Computed values

GaAlBP3 [Imm2]
functional: WC
calculated band gap: 0.68 eV

Ba3AlGaGeSi [Cc]
functional: r2SCAN
calculated band gap: 0.00 eV

Ga₃Al₂N₂Sb₃(010) [Cm, monoclinic], 5.7-Å-thick slab
functional: LDA
calculated band gap: 0.51 eV

Mg₂PtAl(112̄0) [P6₃/mmc, hexagonal], 10.9-Å-thick slab
functional: HSE12
calculated band gap: 0.00 eV

Ti₃Se [Pm3̄n, cubic]
functional: HSE06
calculated band gap: 0.00 eV

LaNi₂SbN [Cmcm, orthorhombic]
functional: BEEF-vdW
calculated band gap: 0.00 eV

Mg₅Rh₄In [P4/mmm, tetragonal]
functional: r2SCAN
calculated band gap: 0.00 eV

SrPtAs, thin film exposing the (112̄0) face, roughly 11 angstroms thick, using the ordered phase's crystallographic axes, outermost strontium atoms replaced by barium
functional: HSE06
calculated band gap: 0.00 eV

Ta₄Mn₅NbNi₂ [C2/m, monoclinic]
functional: HSE06
calculated band gap: 0.00 eV

Ti₇Ni₆ [R3̄m, rhombohedral]
functional: PBEsol
calculated band gap: 0.00 eV

Si₂AsNO [P2₁, monoclinic]
functional: B3LYP
calculated band gap: 4.03 eV

ScMo₂Al₂In₂ [Imm2, orthorhombic]
functional: LDA
calculated band gap: 0.00 eV

VCr₈(110) [I4/mmm, tetragonal], 12.0-Å-thick slab
functional: HSE12s
calculated band gap: 0.00 eV

stetindite (CeSiO₄)
functional: HSE06
calculated band gap: 3.31 eV

ScVFe₂(110) [P4/mmm, tetragonal], 6.2-Å-thick slab
functional: PBEsol
remark: doubtful
calculated band gap: 0.00 eV

Ni3Al [P63/mmc], (0001) surface, 8.1 Å film
functional: HSE06
calculated band gap: 0.00 eV
lab value: bulk Ni3Al (Cu3Au type, Pm-3m): band gap 0 eV (a metal, no gap)

La₄B₂N₅ [C2/m, monoclinic]
functional: PBEsol
calculated band gap: 0.00 eV

Al2S3 [Cm]
functional: vdW-DF-cx
calculated band gap: 1.97 eV
lab value: Al2S3 (P61): band gap 4.1 eV

Ag₂SiTe₃(010) [Cc, monoclinic], 19.9-Å-thick slab
functional: HISS+SOC
calculated band gap: 1.17 eV

CoNiAs(110) [F4̄3m, cubic], 3.8-Å-thick slab
functional: HSE06
calculated band gap: 0.00 eV

Ag₂IrBr₆ [R3̄, rhombohedral]
functional: LDA
calculated band gap: 0.00 eV

ordered Zr₀.₅Ti₀.₅SeTe [P2/m, monoclinic]
functional: PBEsol+DMFT
calculated band gap: 0.00 eV

Na₃LuCl₆(112̄0) [R3̄, rhombohedral], 14.0-Å-thick slab
functional: HSEsol
calculated band gap: 5.89 eV

PtAg₃(010) [C2/m, monoclinic], 5.7-Å-thick slab
functional: r2SCAN
calculated band gap: 0.00 eV